First-principles data

Task: estimate the PBEsol result for a (10$\bar{1}$0) surface slab of indium mononitride (about 12 Å thick, with Sc for the outermost In).
Answer: mean distance to the nearest neighbour 2.079 Å, height between the outermost atoms 9.859 Å and distance from a replaced site to the nearest atom of the rest of the film 1.942 Å

Task: estimate the MACE-MPA-0 (machine-learned potential) result for CoRuCu$_2$Al$_8$ (I4/mmm).
Answer: energy of formation -0.28 eV per atom

Q: What does PBEsol give for an ultrathin sheet of Bi$_2$Sb$_2$Se$_3$Te$_3$?
A: The lattice constant a is 4.172 Å, the lattice constant b is 7.222 Å, the mean distance to the nearest neighbour is 2.897 Å, the height between the outermost atoms is 7.382 Å and the mean distance from Sb to its 6 nearest neighbours is 2.968 Å.

Q: What does PBE give for Nb2TiC3 (Immm)?
A: The volume is 10.9 Å³ per atom.

Task: estimate the r2SCAN result for a sheet of InGaTe2.
Answer: electron affinity 3.83 eV

Q: What does GLLB-SC give for a sheet of As2Te3?
A: The theoretical band gap is 1.54 eV.

Task: estimate the r2SCAN result for a (11$\bar{2}$0)-oriented surface of MgScAlO$_4$ (R3m) (4.9 Å film).
Answer: ionization potential 5.65 eV

Task: estimate the PET-OMat-S (machine-learned potential) result for a neutral Si-site vacancy in NbSiC$_2$ (P6$_3$mc) (32-atom cell, from the pure elements).
Answer: defect formation energy 4.18 eV

Q: What does PBEsol give for N replacing O (site 5 of 5) in matteuccite (NaH$_3$SO$_5$) (5% N) (remark: doubtful)?
A: The largest spin moment on one atom is 0.263 μB.

Q: What does PET-MAD-S 1.6 (machine-learned potential) give for a (010)-oriented surface of Al$_5$PAs$_4$ (Cm) (8.0 Å film)?
A: The surface energy is 0.86 J/m².

Task: estimate the PET-MAD-S 1.6 (machine-learned potential) result for a (11$\bar{2}$0)-oriented surface of CaCdF$_4$ (R$\bar{3}$m) (7.6 Å film).
Answer: surface energy 0.71 J/m²

Q: What does PBEsol give for InGa$_5$As$_2$P$_4$ (P1)?
A: The energy of formation is -0.33 eV per atom.

Q: What does rev-vdW-DF2 give for the (110) surface of Si2CGe (I-42d) (8.8 Å film)?
A: The electron affinity is 4.90 eV.

Task: estimate the PBE0@PBE result for an ultrathin sheet of Sn$_5$ZnO$_6$ (Pmm2) (2 layers) (remark: doubtful).
Answer: ionization potential 4.89 eV

Q: What does rigid-ion Morse (force field) give for the (001) surface of LiAlO2 (P41212) (9.4 Å film)?
A: The surface energy is 2.00 J/m².

Q: What does PBE give for neutral interstitial As in Ga$_5$AlP$_3$As$_3$ (Pm) (24-atom cell, from the pure elements) (remark: doubtful: it includes the strain energy of another functional's geometry)?
A: The defect formation energy is 4.10 eV.

Task: estimate the SevenNet-l3i5 (machine-learned potential) result for Co$_2$Ni$_2$CuPd$_3$ (Pmm2).
Answer: shear modulus (Hill average) 59.12 GPa, Young's modulus (Hill average) 159.1 GPa, highest zone-centre vibration of the computed cell 276.1 cm⁻¹, Poisson's ratio (Hill average) 0.345, longitudinal speed of sound in a polycrystal 4.969 km/s and transverse speed of sound in a polycrystal 2.417 km/s

Q: What does PBEsol give for a (11$\bar{2}$0)-oriented surface of Ga$_3$P$_2$As (P3m1) (3.9 Å film)?
A: The ionization potential is 5.45 eV.

Q: What does BLYP give for a neutral Te-on-Nb antisite in NbWTe4 (P-6m2) (24-atom cell, from the pure elements) (remark: doubtful: it includes the strain energy of another functional's geometry)?
A: The defect formation energy is 3.90 eV.

Task: estimate the PBE result for neutral O at an interstitial site in Zr$_3$Si$_3$N$_8$ (R3) (28-atom cell, from the pure elements) (remark: doubtful: it includes the strain energy of another functional's geometry).
Answer: defect formation energy -1.23 eV

Q: What does SCAN give for a neutral Ni-on-Se antisite defect in hexagonal nickel monoselenide (32-atom cell)?
A: The density of states within about 0.4 eV of the Fermi level is 0.738 states/eV per atom.

Task: estimate the vdW-DF2 result for TiFeS$_2$ (P$\bar{3}$m1) (remark: doubtful).
Answer: density of states within about 0.2 eV of the Fermi level 0.729 states/eV per atom, mean Fermi velocity 2.493 10⁵ m/s, spin polarisation near the Fermi level -64.01 % and largest spin moment on one atom 2.637 μB

Q: What does PBEsol give for TaIrCo2 (P4/mmm)?
A: The lattice constant a is 3.720 Å and the lattice constant c is 3.667 Å.

Task: estimate the mBJ result for a neutral Mg-site vacancy in magnesium carbodiimide (R$\bar{3}$m) (32-atom cell).
Answer: theoretical widest gap near the Fermi level 4.519 eV and theoretical gap between filled and empty levels 0.000 eV

Task: estimate the PBE+D3(BJ) result for HfTaTe$_4$ (P2/m).
Answer: volume 26.6 Å³ per atom

Task: estimate the PBEsol result for a (11$\bar{2}$0)-oriented surface of alpha-calcium digermanide (4.0 Å film).
Answer: theoretical band gap 0.00 eV

Q: What does PET-MAD-S 1.6 (machine-learned potential) give for MgZn3Se4 (P-43m)?
A: The shear modulus (Hill average) is 25.97 GPa, the Young's modulus (Hill average) is 67.69 GPa, the highest zone-centre vibration of the computed cell is 303.7 cm⁻¹, the energy of mixing from ZnSe and MgSe in the F-43m structure is 13.84 meV/atom, the Poisson's ratio (Hill average) is 0.303 and the longitudinal speed of sound in a polycrystal is 4.412 km/s.

Q: What does r2SCAN give for a (11$\bar{2}$0)-oriented surface of ferroelectric lithium metaniobate (10.3 Å film)?
A: The ionization potential is 7.31 eV.

Task: estimate the PBE result for Al$_2$PN (P$\bar{4}$m2).
Answer: volume 15.3 Å³ per atom

Task: estimate the PBE+D3(BJ) result for LiAgGa$_2$S$_4$ (Fmm2).
Answer: theoretical band gap 1.45 eV

Task: estimate the PBEsol result for GaBAl2N4 (Pm).
Answer: energy of formation -1.05 eV per atom

Q: What does WC give for a (001)-oriented surface of Pt2Mo-type VNi$_2$ (11.3 Å film)?
A: The density of states within about 0.2 eV of the Fermi level is 1.196 states/eV per atom.